DFT results

Formula; Symmetry; Case; Theory; Remark; Result
CsBr (caesium bromide); P63/mmc; relaxed from P63/mmc; MS2; doubtful: it includes the strain energy of another functional's geometry; energy relative to the CsCl type structure 4.40 meV/atom
V3Cr2W7; Immm; -; PET-OMAD-S (machine-learned potential); -; lowest optical phonon at the zone centre (negative if imaginary) 118.4 cm⁻¹
Ir2CuAl4; R-3m; -; PBEsol; -; volume 14.6 Å³/atom
Nb5V3Au4; P1; -; PBEsol; doubtful: the cell and its end members may not have kept one structure; energy of mixing from V2Au and Nb2Au in the C2/m structure 21.89 meV/atom
AlInAsBi; Pmm2; -; PBEsol; -; formation energy -0.06 eV/atom
Ba2Zn2SiAl; P-6m2; -; r2SCAN; -; "resistivity from phonons at 300 K (in the basal plane) 42.29 μΩ cm; resistivity from phonons at 300 K (along c) 974.5 μΩ cm; electron-phonon coupling constant λ 0.497; electrons' mean free path at 300 K 4.233 nm"
beta-SeO2; Pmc21; +1.6% biaxial strain in the (001) plane, other dimensions held; PET-OMat-S+D3(BJ) (machine-learned potential); -; lowest optical phonon at the zone centre (negative if imaginary) 16.75 cm⁻¹
Y2Pt3Cu; R-3m; -; r2SCAN; -; "density of states within about 0.2 eV of the Fermi level 0.506 states/eV per atom; Drude plasma energy (mean over directions) 4.086 eV; Drude plasma energy (in the basal plane) 3.544 eV; Drude plasma energy (along c) 4.996 eV; resistivity times mean free path, ρλ (mean over directions) 14.25 10⁻¹⁶ Ω m²; resistivity times mean free path, ρλ (in the basal plane) 18.75 10⁻¹⁶ Ω m²"
ZrGeSb; P4/nmm; -1% uniaxial strain parallel to [001]; r2SCAN; without LO-TO splitting; highest zone-center phonon 220 cm-1
CuPt4Al5; P4/m; -; TM; -; formation energy -0.77 eV/atom
ZnRu2B2; P4/mbm; -; r2SCAN; -; volume 10.2 Å³/atom
RuNi2AgAl4; P4/mmm; -; SCAN; -; formation energy -0.62 eV/atom
Ag3NbO4; Imm2; lattice fixed to that of In3NbO4; PBEsol; -; density of states within about 0.2 eV of the Fermi level 0.291 states/eV per atom
Sr2LaFeRu2O9; P-3m1; -; PBEsol; -; formation energy -2.06 eV/atom
RuAgBi2O6; R3; -; SevenNet-l3i5 (machine-learned potential); -; formation energy -0.91 eV/atom
Zr2TiSe6; C2/m; -; rVV10; -; lowest optical phonon at the zone centre (negative if imaginary) -73.62 cm⁻¹
VRhSn; F-43m; on the lattice of TaRhSn; HSE06; -; theoretical band gap 1.33 eV
Al2CS; P-4m2; -; PET-OMAD-S+D3(BJ) (machine-learned potential); -; "shear modulus (Hill average) 63.62 GPa; Young's modulus (Hill average) 162.4 GPa; elastic constant C11 244.7 GPa; elastic constant C12 29.56 GPa; elastic constant C13 88.30 GPa; elastic constant C33 186.4 GPa"
CsCl-type LiPd; -; -; PET-OMAD-S (machine-learned potential); -; bulk modulus 82 GPa
ZrSSe; P21/m; -1.5% equibiaxial strain in (100); HSE06+D3; -; "lattice constant a 6.237 Å; lattice constant b 3.665 Å; lattice constant c 6.335 Å; density 4.639 g/cm³; mean distance to the nearest neighbour 2.579 Å; shortest distance from Se to its first shell of neighbours 2.664 Å"
La3Bi6SbAs2; C2/m; +0.5% equibiaxial strain in (010); r2SCAN; -; volume 29.4 Å³/atom
ScPtGa; P-6m2; -; HSE06; -; bulk modulus 117 GPa
FeAl; Cmcm; -; r2SCAN; -; magnetic moment 1.06 μB/atom
Nb2TaC3; Immm; -; PBEsol; -; "density of states within about 0.2 eV of the Fermi level 0.330 states/eV per atom; shear modulus (Hill average) 217.8 GPa; Young's modulus (Hill average) 535.2 GPa; Drude plasma energy (mean over directions) 7.215 eV; resistivity times mean free path, ρλ (mean over directions) 7.939 10⁻¹⁶ Ω m²; Poisson's ratio (Hill average) 0.229"